formula; case; functional; remark; estimated kinetic energy remaining in the outward motion of Cl once free of the surface, given a recoil of 5.128 eV [eV]; estimated kinetic energy remaining in the outward motion of Cl once free of the surface, given a recoil of 6.083 eV [eV]
Si(110), with one H on each top Si atom, then modified (added HCl: 0.8 per nm²); recoil ejection of Cl from the surface, kick along the outward normal to the Cl atom, which has 1 Cl-Si bond to the surface and lies 0.85 Å below the highest atom, 1.25 nm² cell at 0 K; r²SCAN molecular dynamics; not checked against measurements; 0.12; 1.33